Simulation summary

HSE06+D3(BJ) run on TiSn₂Te₆ in P3̄1m, #162 finished: Voigt–Reuss–Hill shear modulus = 10.43 GPa, VRH Young's modulus = 29.04 GPa, elastic stiffness coefficient c11 = 77.30 GPa, elastic stiffness coefficient c12 = 39.00 GPa, elastic stiffness coefficient c13 = 33.17 GPa, elastic stiffness coefficient c33 = 49.81 GPa
GGA-PBEsol run on MoFe₃ in I4/mmm, #139 (remark: doubtful) finished: near-Fermi-level density of states (DOS, window half-width ≈ 0.2 eV) = 1.128 states/eV per atom, mean Fermi velocity ⟨v_F⟩ = 2.990 10⁵ m/s, spin polarization near E_F = -19.41 %, Voigt–Reuss–Hill shear modulus = 130.7 GPa, VRH Young's modulus = 334.6 GPa, elastic stiffness coefficient c11 = 355.3 GPa